compound & symmetry & case & method & remark & specific surface energy [J/m^2] \\
\hline
(10-10)-oriented Ge$_{3}$Te$_{2}$Se surface & P-3m1, #164 & - & r2SCAN+rVV10 & - & 0.40 \\
(110)-oriented HfFeTe surface & F-43m, #216 & treated as non-magnetic & r2SCAN & - & 1.62 \\
(331)-oriented RbAsCl$_{6}$ surface & F-43m, #216 & - & r2SCAN+rVV10 & - & 0.15 \\
(001)-oriented Co$_{7}$Mn$_{2}$Ge$_{3}$ surface & I4/mmm, #139 & - & r2SCAN & - & 2.08 \\
(201)-oriented CuNiMoNb$_{5}$B$_{6}$ surface & Cm, #8 & treated as non-magnetic & r2SCAN & - & 3.28 \\
(101)-oriented ordered SnTe$_{0.5}$Se$_{0.5}$ surface & P2$_{1}$, #4 & - & r2SCAN+rVV10 & - & 0.33 \\
(112)-oriented Be$_{2}$GeSiN$_{4}$ surface & I-4, #82 & - & r2SCAN & may be polar & 3.11 \\
(B3P4H16)(BF4) & P1 & (111) surface & r2SCAN+rVV10 & - & 0.16 \\
(111)-oriented copper tantalum telluride surface & P-43m, #215 & - & r2SCAN+rVV10 & may be polar & 0.76 \\
(121)-oriented ordered Ge$_{0.25}$Si$_{0.75}$ surface & Pna2$_{1}$, #33 & - & r2SCAN & may be polar & 1.40 \\
NbNOF6 & R3 & (2-1-13) surface & r2SCAN+rVV10 & perhaps lowered by a distortion & 0.20 \\
(101)-oriented Al$_{4}$AgK$_{3}$O$_{8}$ surface & P2$_{1}$/c, #14 & - & r2SCAN+rVV10 & - & 1.29 \\